[r²SCAN+rVV10] MnC12N4H8Se2Cl2 (P-1): hole effective mass along the a axis = 2.5 mₑ